DFT results

Formula; Symmetry; Case; Method; Remark; Result; lab value
Ga4CoRh3; P4/mmm; (110) slab, film thickness 10.5 Å; PBEsol; -; "density of states within about 0.2 eV of the Fermi level 0.422 states/eV per atom; largest spin moment on one atom 0.000 μB; spin polarisation near the Fermi level -9.30 %"; -
Cu2RhMg3; P4/mmm; (110) slab, film thickness 11.1 Å; r²SCAN+SOC; doubtful; density of states within about 0.2 eV of the Fermi level 0.463 states/eV per atom; -
Ga2Rh2Y; P4/nmm; (100) slab, film thickness 8.4 Å; BEEF-vdW; -; density of states within about 0.2 eV of the Fermi level 0.499 states/eV per atom; -
HT-TiPtGe; Pnma; (001) surface, 11.2 Å film; HSE06; -; density of states within about 0.2 eV of the Fermi level 0.311 states/eV per atom; -
Ca4Pd2N; I4/mmm; (100) surface, 11.7 Å film; HSE06; doubtful: the k-mesh, or the interpolation on it, may be too coarse; density of states within about 0.2 eV of the Fermi level 0.348 states/eV per atom; -
Mo2WGe6; Immm; -; MS1; -; density of states within about 0.2 eV of the Fermi level 0.195 states/eV per atom; -
Ta3Mo2Rh; -; (010) film, about 13 Å thick ({110} on the underlying cubic axes); PBEsol; -; density of states within about 0.2 eV of the Fermi level 0.850 states/eV per atom; -
AgCo3; P-6m2; (11-20) slab, film thickness 6.4 Å; PBEsol; -; "density of states within about 0.2 eV of the Fermi level 0.982 states/eV per atom; spin polarisation near the Fermi level -73.40 %; largest spin moment on one atom 1.900 μB"; -
Ga2PdRu; Fm-3m; (110) slab, film thickness 6.4 Å; r²SCAN; doubtful; density of states within about 0.2 eV of the Fermi level 0.522 states/eV per atom; -
SnPd2Sc2; R-3m; (0001) slab, film thickness 14.7 Å; HSE06; -; density of states within about 0.2 eV of the Fermi level 0.523 states/eV per atom; -
Al2PdPtBa; Cmme; (110) slab, film thickness 4.5 Å; PBEsol; doubtful; density of states within about 0.2 eV of the Fermi level 0.511 states/eV per atom; -
iron (Fe); P6/mmm; -; r²SCAN; doubtful: it relaxed to a cell whose proportions differ from the given one's by over 8%; "density of states within about 0.2 eV of the Fermi level 0.655 states/eV per atom; mean Fermi velocity 4.585 10⁵ m/s; spin polarisation near the Fermi level -59.56 %; largest spin moment on one atom 2.974 μB"; Fe (γ (fcc), Fm-3m): ordered moment 0.7 μB (for Fe, approximate, metastable γ-Fe at low temperature)
cobalt monogermanide (CoGe); Pnma; -; PBEsol+SOC; -; density of states within about 0.2 eV of the Fermi level 0.795 states/eV per atom; -
InSb2Se; R3m; 2D sheet, 3-layer; r²SCAN; -; density of states within about 0.2 eV of the Fermi level 0.370 states/eV per atom; -
Ga3V5; I-4m2; (100) slab, film thickness 7.3 Å; HSE06; -; density of states within about 0.2 eV of the Fermi level 0.434 states/eV per atom; -
MnBaPF; P4/nmm; (100) slab, film thickness 3.9 Å; HSE06; -; "density of states within about 0.2 eV of the Fermi level 0.186 states/eV per atom; spin polarisation near the Fermi level -0.69 %; largest spin moment on one atom 3.974 μB"; -